First-principles data

At the r²SCAN on HSE06 geometries level, O-site Se (Se_O) in alpha-aluminium oxide (R-3c, No. 167) (charge +1, spin 1/2, about C2 symmetry, nucleus: Al with 5 O at 1.75 to 2.11 Å and 1 Se at 2.18 Å, 2.18 Å from the atom with the most spin, mean of 2 alike) (remark: this charge is never the stable one; the isotropic part lacks core polarization) shows a ²⁷Al Fermi contact coupling A_iso of -16.4 MHz and a ²⁷Al anisotropic hyperfine constant b (A∥ = a + 2b) of 0.12 MHz.
At the PBEsol on HSE06 geometries level, the Li–B complex (Li_Al–B_Al) in w-aluminum nitride (charge -1, spin 1/2, about C1 symmetry, nucleus: Al with 4 N at 1.88 to 1.93 Å, 4.31 Å from the atom with the most spin) (remark: the isotropic part lacks core polarization) shows a ²⁷Al Fermi contact coupling A_iso of 6.61 MHz and a ²⁷Al anisotropic hyperfine constant b (A∥ = a + 2b) of 3.29 MHz.